{"formula": "amorphous HfO₂ with 6.7 OH/nm²", "case": "reaction MoCl5 → MoCl4* + Cl* at a full inhibitor layer of acetylacetone (enol) (bound by Hacac + OH* → C5H7O2* + H2O; 3.3 per nm²), less one molecule per cell,, surface cell area 1.19 nm², p = 10 Pa", "xc": "transition-state theory on optB88-vdW//r²SCAN+rVV10", "remark": "not checked against measurements; from a constrained structure, not a true saddle; one patch of a glass that a learned potential made; the inhibitors move aside, over an unknown barrier; the top may be a constrained point on the way into the layer; with estimated vibrations", "Arrhenius activation energy E_a with the adsorbed state as initial state, T = 400 °C [eV]": 0.34, "lg(k/s⁻¹) for the reaction starting from the adsorbed state, 400 °C": 9.5, "log10 of forward reaction events per site per second at 400 °C, disregarding the reverse reaction": 3.2}